At the HSE06 on r2SCAN geometries level, an O atom (bonded to 2 In and 1 Zn; 3.36 Å from the defect) at an O vacancy holding one H (charge -1; as H on metal; the missing O was bonded to 2 In and 2 Zn; nearest metals Zn at 1.9 Å, In at 2.1 Å, Zn at 2.7 Å, In at 3.0 Å and Ga at 3.2 Å) in amorphous In-Ga-Zn oxide (In:Ga:Zn = 1:1:2) (remark: such values missed their lab check; a learned potential made the glass; metals trap two of the electrons, and in HSE06 such forms are almost never as stable as charge +1) shows a C_Q(¹⁷O) of 4.67 MHz.
According to HSE06 on r2SCAN geometries, an O atom (bonded to 1 In and 2 Ga; 3.32 Å from the defect) at an O vacancy with one H 2.3 Å away (charge -1; as H on metal; the missing O was bonded to 1 In and 3 Ga; the metals nearest to the vacant site are Ga at 1.6 Å, Ga at 1.7 Å, Ga at 2.3 Å, In at 2.7 Å and Ga at 3.3 Å) in amorphous In-Ga oxide (In:Ga = 1:2) (remark: such values missed their lab check; a learned potential made the glass; metals trap two of the electrons, and in HSE06 such forms are almost never as stable as charge +1) has a C_Q(¹⁷O) of 6.03 MHz.
At the LAK on r2SCAN geometries level, an O atom (bonded to 3 In and 1 Ga; 3.78 Å from the defect) at interstitial H (charge -1; as a hydroxyl; nearest metals Zn at 2.5 Å, In at 2.6 Å, In at 2.8 Å, In at 2.9 Å and In at 3.3 Å) in amorphous oxide with a metal composition of In:Ga:Zn = 10:1:1 (remark: such values missed their lab check; a learned potential made the glass; it may ionize in a larger cell; metals trap two of the electrons, and in HSE06 such forms are almost never as stable as charge +1) shows a C_Q(¹⁷O) of -3.26 MHz.
At the HSE06 on r2SCAN geometries level, an O atom (bonded to 1 In, 1 Ga and 1 Zn; 3.67 Å from the defect) at interstitial H (charge +1; as a hydroxyl; nearest metals In at 2.6 Å, Zn at 2.7 Å, In at 2.7 Å, Ga at 2.7 Å and In at 3.0 Å) in amorphous oxide with a metal composition of In:Ga:Zn = 2:1:2 (remark: such values missed their lab check; a learned potential made the glass) shows a C_Q(¹⁷O) of 5.76 MHz.